First-principles data

Within GGA-PBEsol, the band of the O-H stretch of weakly hydrogen-bonded OH bonded to Si (the lower in wavenumber of 2 such; one mode per cell) at the reacting site before the step O-H* + Si(nPr)Cl3 → O-SiCl3* + C3H8 on hydroxylated α-cristobalite SiO2(101) (single silanols, 4.9 OH/nm²) (computational cell 1.6 nm² in area) is found to have an average bond length for the stretching mode of 0.984 Å.
The band of the antisymmetric C-H stretch of CH3 bonded to three Ru (2 modes per cell) at the reacting site after the step OMe* → O* + CH3* (earlier: OMe is adsorbed alone) on uncovered (0001) face of ruthenium (computational cell 1.0 nm² in area) was studied in rev-vdW-DF2 (remark: the product may have lower forms), where its average bond length for the stretching mode equals 1.125 Å.
Within rev-vdW-DF2, the band of the Si-H stretch of SiH3 bonded to C (2 modes per cell) at the reacting site after the step Si2H6(g) → SiH3* + SiH3* (at the two atoms of one dimer (bare Si and bare C)) on Si(001)-(2×1) slab with the remaining surface sites passivated by hydrogen (computational cell 2.4 nm² in area) (remark: the product may have lower forms) is found to have an average bond length for the stretching mode of 1.498 Å.
The band of the Al-O stretch of O bonded to Al and two Hf (mixed with the skeletal bend at Hf bonded to six O; one mode per cell) at the reacting site after the step O-H* + AlEt3 → O-AlEt2* + C2H6 on hydroxylated monoclinic HfO2(-111) with terminal and bridging OH densities of 2.3 and 2.3 nm⁻² respectively (computational cell 1.3 nm² in area) was studied in rev-vdW-DF2 (remark: the product may have lower forms), where its average bond length for the stretching mode equals 1.803 Å.